Computed values

compound	symmetry	method	net magnetic moment [μB per atom]
SrGa2SiO6	P21/c	DFT-r2SCAN	0.0